* Cu$_{4}$P$_{3}$Se$_{4}$ (P-1, triclinic): r2SCAN calculated hydrostatic deformation potential of the lowest direct gap (dE/d ln V) 0.17 eV, bulk modulus of elasticity 39.2 GPa
* CsGdTe$_{3}$Zn (Cmcm, orthorhombic): r2SCAN+rVV10 calculated hydrostatic deformation potential of the lowest direct gap (dE/d ln V) 0.89 eV, log-log slope of magnetic moment versus volume 0.01, bulk modulus of elasticity 21.0 GPa
* BLaO$_{3}$ (P-1, triclinic): r2SCAN calculated hydrostatic deformation potential of the lowest direct gap (dE/d ln V) -6.55 eV, bulk modulus of elasticity 76.3 GPa
* MnO$_{8}$Pd$_{3}$ (R-3m, rhombohedral): r2SCAN calculated hydrostatic deformation potential of the lowest direct gap (dE/d ln V) -2.21 eV, log-log slope of magnetic moment versus volume 0.26, bulk modulus of elasticity 96.1 GPa